r2SCAN+rVV10 predicts that a Ta atom (in Cl4Ta; bonded to 4 Cl, and to 2 O of the surface) of reacted TaCl5 (split into Cl4Ta (on Hf and O) and Cl (on Hf)) on bare m-HfO2(001) surface (coverage 0.95 per nm²) (remark: the surface is metastable, as it has a lower form; other products may be lower) has a shortest bond length Ta-Cl of 2.31 Å, a longest bond length Ta-Cl of 2.48 Å, a shortest bond length Ta-O (to the surface) of 1.92 Å, a longest bond length Ta-O (to the surface) of 2.03 Å and a height above the adsorbate-free surface's top heavy atom of 1.7 Å.